Simulation summary

[HSE06] cobalt atom replacing hafnium in a free-standing 1T-HfSe2 monolayer (remark: depends on the cell's size; such values missed their lab check): transition level above valence band (0/-1) = 0.23 eV, transition level below conduction band (0/-1) = 1.13 eV, transition level relative to the vacuum level (0/-1) = -5.91 eV
[HSE06-D3//r²SCAN+rVV10] CoCp(CO)2 adsorbed on Si(111), with one Cl on each top Si atom, coverage 0.87 per nm², intact (remark: not checked against measurements): adsorption energy (negative if bound) = -0.45 eV
[harmonic transition-state theory on RPBE//rev-vdW-DF2] step AlH(CH3)I* → AlHI* + CH3* on the θ phase of CuAl2, (101) facet, Al/Cu-terminated: log10 of the forward rate constant in s⁻¹ (200 °C) = 5.3, log10 of the forward rate constant in s⁻¹ (300 °C) = 6.5, log10 of the forward rate constant in s⁻¹ (400 °C) = 7.3, log10 of the backward rate constant in s⁻¹ (300 °C, per site at unit coverages) = 7.5, log10 of the reaction probability per collision from the gas (300 °C) = -3.7
[PBEsol at r²SCAN's lattice] zinc-blende Si0.5Ge0.5 (No. 216), O–B defect pair (O_i–B_Ge), an ordered alloy, charge -1, Cs symmetry, local vibrational mode: the 3rd highest of 11, an asymmetric Si-B-Si stretch: harmonic wavenumber (64-site cell, one k-point) = 610 cm-1
[RPBE on r²SCAN geometries] silver (No. 225), Re substituting for Ag at the (111) coherent twin boundary (remark: not checked against measurements): segregation energy (on the site nearest the fault plane, negative if bound) = 0.047 eV, segregation energy (on the lowest site near the fault, negative if bound) = 0.012 eV
[PBEsol on rescaled r²SCAN geometries] NiSi (Pnma), C trapped at a vacancy of Ni (remark: not checked against measurements): log10 of the vacancies per host atom needed to trap half of the C (100 °C) = -23.1, log10 of the vacancies per host atom needed to trap half of the C (400 °C) = -12.8, log10 of the vacancies per host atom needed to trap half of the C (800 °C) = -8.0
[r²SCAN] zircon-type ZrSiO4, Er replacing Si (Er_Si): unpaired electrons outside 4f shells (charge +3) = 0.0, unpaired electrons outside 4f shells (charge +2) = 1, unpaired electrons outside 4f shells (charge +1) = 0.0, unpaired electrons outside 4f shells (charge 0) = 1, unpaired electrons outside 4f shells (charge -1) = 0.0
[PBEsol ΔSCF on r²SCAN+rVV10 geometries] Ru(0001), with a quarter layer of O in hcp hollows (2×2), C atom (in C8H20N2Si; bonded to N and 3 C; C-N 1.47 Å, C-C 1.53 Å) of reacted SiH2(NHtBu)2 (split into C8H20N2Si (on O and Ru) and 2 × H (on Ru)), coverage 0.57 per nm² (remark: not checked against measurements; other products may be lower): core-level C 1s binding-energy shift (relative to C bonded to N and 3 C in gaseous SiH2(NHtBu)2, after adding the adsorbate-free surface's work function) = -0.35 eV
[transition-state theory on rev-vdW-DF2//r²SCAN+rVV10] α-cristobalite SiO2(101) surface with 4.9 single silanol groups/nm², reaction O-AlH2(NMe3)* + H2O → O-AlH(OH)(NMe3)* + H2 (co-reactant's ligand exchange; following O-H* + AlH3(NMe3) → O-AlH2(NMe3)* + H2; the grafted Al is bonded to one O of the surface), 1.63 nm² cell (remark: r2SCAN+rVV10 missed its lab check on barriers; a higher saddle may lie on the way): log10 of the rate of crossing the barrier in s⁻¹ (from the gas at 1 Torr, per free site, 100 °C) = 4.2, log10 of the rate of crossing the barrier in s⁻¹ (from the gas at 1 Torr, per free site, 200 °C) = 3.5, log10 of the rate of crossing the barrier in s⁻¹ (from the gas at 1 Torr, per free site, 300 °C) = 3.0, log10 of the rate of crossing the barrier in s⁻¹ (from the gas at 1 Torr, per free site, 400 °C) = 2.7, log10 of the rate constant of crossing the barrier in s⁻¹ (from the adsorbed state, 100 °C) = 6.1, log10 of the rate constant of crossing the barrier in s⁻¹ (from the adsorbed state, 200 °C) = 7.2
[HSE06] ordered In0.25Al0.75As (No. 215), Ta interstitial (Ta_i), an ordered alloy, with the pure elements as reservoirs (remark: a lower state may be missing; a hybrid suits this metal reservoir poorly; not checked against measurements): formation energy with Fermi level in mid gap = 3.72 eV, most stable charge with Fermi level in mid gap = 2 e, formation energy with Fermi level at valence band top (charge +2) = 1.57 eV, formation energy with Fermi level at valence band top (charge +1) = 2.70 eV, formation energy with Fermi level at valence band top (charge 0) = 4.28 eV, formation energy with Fermi level at valence band top (charge -1) = 6.34 eV
[r²SCAN with semicore states] amorphous In-Ga oxide (In:Ga = 1:2), O atom (bonded to 2 In and 1 Ga at 1.91 to 2.15 Å) (the higher in coupling of 2 such), defect-free, quenched sample 3 (remark: such values missed their lab check; a learned potential made the glass): quadrupole coupling C_Q of ¹⁷O = 4.67 MHz
[DD-r²SCAN] bixbyite indium oxide, Mg replacing In (Mg_In), on the In site with 6 O neighbours at a mean 2.19 Å, net spin 1 μB at charge 0 and 0 μB at charge -1, in a metastable form at charge -1 (remark: the same atoms are lower as another defect; such values missed their lab check): vertical emission energy if radiative (electron capture at charge 0) = 0.75 eV
[r²SCAN+rVV10] Ge(001)-2×1 surface without adsorbates, band of the bend of GeH bonded to three Ge (2 modes per cell) at the reacting site after the step GeH4(g) → GeH3* + H* (at the two atoms of one dimer (bare Ge and bare Ge)), 2.6 nm² cell (remark: not checked against measurements; the product may have lower forms): infrared intensity (per cell, field normal to the surface) = 0.3 km/mol
[RPBE on rescaled rev-vdW-DF2 geometries] Hf in place of one Si atom in the top plane of the Co/Si-terminated CoSi2(110) surface (remark: the same calculation in rev-vdW-DF2 missed its lab check on pure metals): substitution energy (Hf taken from solid Hf, Si returned to solid Si) = -0.03 eV, segregation energy (from the like site 3.8 Å deep, negative if this site is favored) = -0.35 eV
[DD-PBE0 on HSE06 geometries] wurtzite GaN (P63mc), F on N's site next to P on N's site, charge +1, spin 1/2, about C1 symmetry, nucleus: Ga with 4 N at 1.93 to 1.95 Å, 5.17 Å from the atom with the most spin (remark: this charge is never the stable one): net spin on the atom (in its Voronoi cell) = 0.007 electrons
[DD-PBE0 on HSE06 geometries] C (Fd-3m), Ge on C's site next to O on C's site, charge +1, spin 1/2, about Cs symmetry, nucleus: O with 2 C at 1.47 Å and 1 Ge at 1.77 Å, part of the defect, 2.09 Å from the atom with the most spin: isotropic ¹⁷O hyperfine coupling a = -209 MHz, axial ¹⁷O hyperfine coupling b (A∥ = a + 2b) = -11.5 MHz, quadrupole coupling eQVzz/h of ¹⁷O = 10.1 MHz, net spin on the atom (in its Voronoi cell) = 0.087 electrons